Computed values

Compound, System, Functional, Remark, Result
a-In-Ga-O (cation ratio In:Ga = 1:2), "O atom (bonded to 2 In and 1 Ga; 2.65 Å from the defect) at an O vacancy holding two H (charge +2; as one H on metal and a hydroxyl; the missing O was bonded to 1 In and 2 Ga; nearest metals Ga at 1.9 Å, In at 2.2 Å, Ga at 2.5 Å, Ga at 2.8 Å and Ga at 3.6 Å)", LAK on r2SCAN geometries, such values missed their lab check; a learned potential made the glass, quadrupole coupling C_Q of ¹⁷O 4.34 MHz
amorphous oxide with a metal composition of In:Ga:Zn = 2:3:1, "O atom (bonded to 2 Ga and 2 Zn; 3.91 Å from the defect) at an O vacancy holding one H (charge -1; as H on metal; the missing O was bonded to 2 In and 2 Ga; nearest metals Ga at 1.8 Å, In at 2.4 Å, Ga at 2.5 Å, In at 3.1 Å and In at 3.3 Å)", DFT-r2SCAN, "such values missed their lab check; a learned potential made the glass; it may ionize in a larger cell; metals trap two of the electrons, and in HSE06 such forms are almost never as stable as charge +1", quadrupole coupling C_Q of ¹⁷O 3.88 MHz; field-gradient asymmetry η 0.67
amorphous oxide with a metal composition of In:Ga:Zn = 1:4:1, "O atom (bonded to 1 In and 2 Ga at 1.86 to 2.18 Å), quenched, defect-free, sample ID 8", HSE06 on r2SCAN geometries, "such values missed their lab check; a learned potential made the glass; the sign means little, as η is near 1", quadrupole coupling C_Q of ¹⁷O 4.73 MHz
amorphous oxide with a metal composition of In:Ga:Zn = 3:2:1, "O atom (bonded to 2 In and 2 Ga; 2.53 Å from the defect) at an O vacancy holding one H (charge -1; as H on metal; the missing O was bonded to 2 In and 2 Ga; nearest metals Ga at 1.6 Å, Ga at 1.7 Å, In at 2.5 Å, In at 2.9 Å and In at 3.5 Å)", DFT-r2SCAN, "such values missed their lab check; a learned potential made the glass; metals trap two of the electrons, and in HSE06 such forms are almost never as stable as charge +1; includes a lasting rearrangement of the glass", quadrupole coupling C_Q of ¹⁷O 3.82 MHz; field-gradient asymmetry η 0.79
a-Ga-Zn-O (cation ratio Ga:Zn = 1:2), "O atom (bonded to 2 Ga and 2 Zn; 3.01 Å from the defect) at an O vacancy holding two H (charge +2; as one H on metal and a hydroxyl; the missing O was bonded to 4 Zn; nearest metals Zn at 1.8 Å, Zn at 1.9 Å, Zn at 2.1 Å, Zn at 2.4 Å and Zn at 3.4 Å)", HSE06 on r2SCAN geometries, such values missed their lab check; a learned potential made the glass, quadrupole coupling C_Q of ¹⁷O -3.85 MHz
a-Ga-Zn-O (cation ratio Ga:Zn = 5:1), "O atom (neighbours Ga at 1.81 Å (which has 4 O), Ga at 1.91 Å (3 O), Zn at 1.94 Å (4 O); 3.16 Å from the defect) at an O vacancy (charge 0; the missing O was bonded to 3 Ga; nearest metals Ga at 1.6 Å, Ga at 1.6 Å, Ga at 2.9 Å, Zn at 3.7 Å and Ga at 3.7 Å)", LAK on r2SCAN geometries, such values missed their lab check; a learned potential made the glass, quadrupole coupling C_Q of ¹⁷O 4.73 MHz; field-gradient asymmetry η 0.25
amorphous oxide with a metal composition of In:Ga:Zn = 10:1:1, "O atom (bonded to 1 In and 2 Ga at 1.82 to 2.10 Å), quenched, defect-free, sample ID 6", HSE06 on r2SCAN geometries, such values missed their lab check; a learned potential made the glass, quadrupole coupling C_Q of ¹⁷O 6.74 MHz
a-Ga-Zn-O (cation ratio Ga:Zn = 1:1), "O atom (bonded to 2 Ga and 2 Zn; to 2 Ga and 1 Zn without the defect; 3.59 Å from the defect) at an O vacancy (charge +2; the missing O was bonded to 2 Ga and 1 Zn; nearest metals Zn at 2.1 Å, Ga at 2.1 Å, Ga at 2.5 Å, Ga at 3.1 Å and Ga at 3.7 Å)", LAK on r2SCAN geometries, such values missed their lab check; a learned potential made the glass; includes a lasting rearrangement of the glass, quadrupole coupling C_Q of ¹⁷O 2.43 MHz